compound  space group  method  remark  enthalpy of formation [eV per atom]
Sn$_{4}$YSr  I$\bar{4}$m2, tetragonal  SevenNet-0 (machine-learned potential)  doubtful: it relaxed to a cell whose proportions differ from the given one's by over 8%  -0.43
La$_{2}$AsTe  R3m, rhombohedral  HSE06  doubtful: it includes the strain energy of another functional's geometry  -1.83
MoIr7  Fm-3m  BEEF-vdW  -  -0.12
PtNiAl2  Fm-3m  r2SCAN  -  -0.87
Zn$_{2}$CdSSe$_{2}$  Cm, monoclinic  r2SCAN  -  -0.84
InAgC$_{4}$N$_{4}$  P$\bar{4}$3m, cubic  WC  -  0.55
VTi$_{3}$C$_{3}$N  Amm2, orthorhombic  r2SCAN+D3(BJ)-ATM+SOC  -  -1.19
SrHg2Mg2  I4/mmm  MS-PBEl  -  -0.47